Formula & Space group & System & Functional & Result \\
\hline
RbI$_2$Br & Pnma, #62 & - & r²SCAN+rVV10 & calculated density 4.45 g/cc; energy above the lowest-energy combination of other phases -9 meV per atom; atomisation energy per atom 2.31 eV atom⁻¹ \\
NaLiZn2P2 & P63mc & - & r²SCAN+rVV10, for one domain at 0 K & magnitude of the longitudinal piezoelectric coefficient d$_{33}$ along c 28.1 pC/N \\
ThIrSb & F-43m, #216 & gap: HSE06, wavelength: 589, thickness: 500 & PBE with spin-orbit coupling, by independent particles and with the shift to HSE06's gap & high-frequency dielectric constant in the independent-particle approximation with spin-orbit coupling 18.74 \\
SrAg$_2$Sb$_2$ & I4/mmm, #139 & - & r²SCAN & signed spin polarisation of the current (majority +, minority −) 0.0 %; lowest plasma frequency ω$_p$ along any direction 1.39 eV; max. eigenvalue of the ω$_p$ tensor 4.40 eV; resistivity × mean free path (ρλ) 32.2 10⁻¹⁶ Ω m²; minimum ρλ over the transport axes 22.8 10⁻¹⁶ Ω m²; highest ρλ among the transport axes 181.4 10⁻¹⁶ Ω m² \\
Be$_2$AlF$_7$ & P6$_3$/m, #176 & - & r²SCAN+rVV10 & frequency of the lowest Γ-point optical mode 63 1/cm; ω$_{max}$(Γ) with LO–TO splitting 983 1/cm \\
BiB$_3$S$_6$ & P2$_1$/c, #14 & - & HSE06 & calculated direct gap E$_g$^dir 3.15 eV \\
SrCdGe$_2$O$_6$ & R3, #146 & - & HSE06 & calculated direct gap E$_g$^dir 3.97 eV \\
ordered Tc$_2$FeGe$_{0.5}$Si$_{0.5}$ & R-3m, #166 & - & PBE & maximum local magnetic moment 2.35 μB; magnetization 0.00 T; magnitude of the spin polarisation of the Fermi-level density of states 0.0 %; E(lowest non-FM order) − E(FM) -19 meV per magnetic atom \\